First-principles data

## Fe2(C2O4)(HPO4)2·2H2O [P-1], at 300 K
r2SCAN+U+rVV10 results
a-axis κph within one 100 nm crystallite: 2.2 W m-1 K-1
b-axis κph within one 100 nm crystallite: 2.3 W m-1 K-1
c-axis lattice thermal conductivity of a single 100 nm grain: 2.6 W m-1 K-1

## monoclinic Co2F7K3 [C2, No. 5], 300 K
r2SCAN+U results
a-axis κph within one 100 nm crystallite: 1.2 W m-1 K-1
b-axis κph within one 100 nm crystallite: 2.2 W m-1 K-1
c-axis lattice thermal conductivity of a single 100 nm grain: 2.2 W m-1 K-1

## CsK2Sc(PO4)2 [P-3m1], at 300 K
r2SCAN results
a-axis κph within one 100 nm crystallite: 1.8 W m-1 K-1
b-axis κph within one 100 nm crystallite: 1.8 W m-1 K-1
c-axis lattice thermal conductivity of a single 100 nm grain: 0.88 W m-1 K-1

## eitelite C2MgNa2O6, 300 K
r2SCAN results
a-axis κph within one 100 nm crystallite: 3.6 W m-1 K-1
b-axis κph within one 100 nm crystallite: 3.6 W m-1 K-1
c-axis lattice thermal conductivity of a single 100 nm grain: 2.4 W m-1 K-1

## monoclinic CaMnO12P4 [C2/c, No. 15], 300 K
r2SCAN+U results
b-axis κph within one 100 nm crystallite: 1.3 W m-1 K-1
c-axis lattice thermal conductivity of a single 100 nm grain: 1.1 W m-1 K-1

## triclinic gadolinium bromide tungstate [P-1, No. 2], 300 K
r2SCAN results
a-axis κph within one 100 nm crystallite: 0.92 W m-1 K-1
b-axis κph within one 100 nm crystallite: 0.89 W m-1 K-1
c-axis lattice thermal conductivity of a single 100 nm grain: 0.84 W m-1 K-1

## CaLaO(BO3) [Pnma], at 300 K
r2SCAN results
a-axis κph within one 100 nm crystallite: 1.1 W m-1 K-1
b-axis κph within one 100 nm crystallite: 2.3 W m-1 K-1
c-axis lattice thermal conductivity of a single 100 nm grain: 1.2 W m-1 K-1

## orthorhombic ClH2O2Tm [Pnma, No. 62], 300 K
r2SCAN+rVV10 results
a-axis κph within one 100 nm crystallite: 1.2 W m-1 K-1

## tetragonal C2CuNa [P4/mmm, No. 123], 300 K
r2SCAN results
a-axis κph within one 100 nm crystallite: 2.1 W m-1 K-1
b-axis κph within one 100 nm crystallite: 2.1 W m-1 K-1
c-axis lattice thermal conductivity of a single 100 nm grain: 35 W m-1 K-1

## CuV2O6 [C2/c], at 300 K
r2SCAN results
a-axis κph within one 100 nm crystallite: 2.8 W m-1 K-1
b-axis κph within one 100 nm crystallite: 2.5 W m-1 K-1
c-axis lattice thermal conductivity of a single 100 nm grain: 3.4 W m-1 K-1

## monoclinic O5SbV [C2/c, No. 15], 600 K
r2SCAN results
a-axis κph within one 100 nm crystallite: 2.2 W m-1 K-1
b-axis κph within one 100 nm crystallite: 1.7 W m-1 K-1
c-axis lattice thermal conductivity of a single 100 nm grain: 2.5 W m-1 K-1

## monoclinic HNa2O5PZn [P21/c, No. 14], 300 K
r2SCAN results
a-axis κph within one 100 nm crystallite: 1.5 W m-1 K-1
b-axis κph within one 100 nm crystallite: 1.5 W m-1 K-1

## kieserite-type MgSeO4·H2O [C2/c], at 300 K
r2SCAN results
a-axis κph within one 100 nm crystallite: 4.3 W m-1 K-1
b-axis κph within one 100 nm crystallite: 3.8 W m-1 K-1
c-axis lattice thermal conductivity of a single 100 nm grain: 3.6 W m-1 K-1

## triclinic CrMoO7V [P-1, No. 2], 300 K
r2SCAN+U results
a-axis κph within one 100 nm crystallite: 3.5 W m-1 K-1
c-axis lattice thermal conductivity of a single 100 nm grain: 2.6 W m-1 K-1

## orthorhombic potassium beryllium phosphate [Pna21, No. 33], 300 K
r2SCAN results
b-axis κph within one 100 nm crystallite: 1.7 W m-1 K-1
c-axis lattice thermal conductivity of a single 100 nm grain: 2.2 W m-1 K-1

## triclinic CuO7S2 [P-1, No. 2], 300 K
r2SCAN results
a-axis κph within one 100 nm crystallite: 1.6 W m-1 K-1
b-axis κph within one 100 nm crystallite: 1.6 W m-1 K-1
c-axis lattice thermal conductivity of a single 100 nm grain: 1.8 W m-1 K-1

## monoclinic platinic sulfate [C2/m, No. 12], 300 K
r2SCAN+rVV10 results
a-axis κph within one 100 nm crystallite: 1.6 W m-1 K-1
b-axis κph within one 100 nm crystallite: 0.56 W m-1 K-1
c-axis lattice thermal conductivity of a single 100 nm grain: 12 W m-1 K-1

## monoclinic H3O8VY3 [P21/m, No. 11], 300 K
r2SCAN+U results
a-axis κph within one 100 nm crystallite: 3.4 W m-1 K-1
b-axis κph within one 100 nm crystallite: 2.4 W m-1 K-1
c-axis lattice thermal conductivity of a single 100 nm grain: 2.8 W m-1 K-1

## monoclinic BaGa2O6Si [C2/c, No. 15], 300 K
r2SCAN results
a-axis κph within one 100 nm crystallite: 1.6 W m-1 K-1
b-axis κph within one 100 nm crystallite: 0.91 W m-1 K-1
c-axis lattice thermal conductivity of a single 100 nm grain: 2.6 W m-1 K-1

## monoclinic B3Be2KO7 [C2/c, No. 15], 600 K
r2SCAN results
a-axis κph within one 100 nm crystallite: 3.3 W m-1 K-1
b-axis κph within one 100 nm crystallite: 3.0 W m-1 K-1
c-axis lattice thermal conductivity of a single 100 nm grain: 1.6 W m-1 K-1

## FeGa2(PO4)3 [C2], at 300 K
r2SCAN+U results
a-axis κph within one 100 nm crystallite: 2.1 W m-1 K-1
b-axis κph within one 100 nm crystallite: 2.2 W m-1 K-1
c-axis lattice thermal conductivity of a single 100 nm grain: 3.2 W m-1 K-1

## K2ScSi4O10F [I4/m], at 300 K
r2SCAN results
a-axis κph within one 100 nm crystallite: 1.7 W m-1 K-1
b-axis κph within one 100 nm crystallite: 1.7 W m-1 K-1

## benitoite-type Ge3O9TaTl, 300 K
r2SCAN results
c-axis lattice thermal conductivity of a single 100 nm grain: 1.4 W m-1 K-1

## BaPdO3 [P63cm], at 300 K
r2SCAN results
a-axis κph within one 100 nm crystallite: 1.6 W m-1 K-1
b-axis κph within one 100 nm crystallite: 1.6 W m-1 K-1
c-axis lattice thermal conductivity of a single 100 nm grain: 23 W m-1 K-1

## monoclinic dicopper sulfate [C2/c, No. 15], 300 K
r2SCAN results
a-axis κph within one 100 nm crystallite: 1.1 W m-1 K-1
c-axis lattice thermal conductivity of a single 100 nm grain: 1.3 W m-1 K-1

## trigonal CCe2N4 [P-3m1, No. 164], 300 K
r2SCAN results
a-axis κph within one 100 nm crystallite: 8.7 W m-1 K-1
b-axis κph within one 100 nm crystallite: 8.7 W m-1 K-1
c-axis lattice thermal conductivity of a single 100 nm grain: 3.0 W m-1 K-1

## hexagonal trithallium phosphate [P63, No. 173], 300 K
r2SCAN results
c-axis lattice thermal conductivity of a single 100 nm grain: 1.0 W m-1 K-1

## tetragonal strontium gallium tantalate [I4/m, No. 87], 300 K
r2SCAN results
a-axis κph within one 100 nm crystallite: 3.0 W m-1 K-1
b-axis κph within one 100 nm crystallite: 3.0 W m-1 K-1
c-axis lattice thermal conductivity of a single 100 nm grain: 3.8 W m-1 K-1

## SiH [P-3m1], at 300 K
r2SCAN+rVV10 results
a-axis κph within one 100 nm crystallite: 12 W m-1 K-1
b-axis κph within one 100 nm crystallite: 12 W m-1 K-1
c-axis lattice thermal conductivity of a single 100 nm grain: 2.8 W m-1 K-1

## monoclinic KLiPO3F·H2O [P21/c, No. 14], 300 K
r2SCAN results
a-axis κph within one 100 nm crystallite: 1.2 W m-1 K-1

## monoclinic manganese(II) metaphosphate [C2/c, No. 15], 300 K
r2SCAN+U results
a-axis κph within one 100 nm crystallite: 0.98 W m-1 K-1
c-axis lattice thermal conductivity of a single 100 nm grain: 1.1 W m-1 K-1

## Sr2ZnRhO6 [P21/c], at 300 K
r2SCAN results
a-axis κph within one 100 nm crystallite: 2.1 W m-1 K-1
b-axis κph within one 100 nm crystallite: 2.1 W m-1 K-1
c-axis lattice thermal conductivity of a single 100 nm grain: 2.0 W m-1 K-1